Task: estimate the MACE-MPA-0 (machine-learned potential) result for a sheet of WMoO6 (+1% uniaxial strain along a shortest lattice vector).
Answer: energy relative to the unstrained cell 0.915 meV/atom and uniaxial stress, positive in tension 1.628 N/m

Task: estimate the EAM (force field) result for alpha-Fe ((001) in-plane biaxial strain of +1.5%).
Answer: energy relative to the unstrained cell 3.526 meV/atom and mean in-plane stress, positive in tension 3.239 GPa

Task: estimate the MACE-MPA-0 (machine-learned potential) result for HfZrO4 (#115) ((110) in-plane biaxial strain of +1%).
Answer: energy relative to the unstrained cell 2.707 meV/atom and mean in-plane stress, positive in tension 3.661 GPa

Task: estimate the PBE+D3 result for monoclinic InSe ((010) in-plane biaxial strain of +0.75%) (remark: doubtful: it relaxed to a cell whose proportions differ from the given one's by over 8%).
Answer: energy relative to the unstrained cell 0.736 meV/atom and mean in-plane stress, positive in tension 0.555 GPa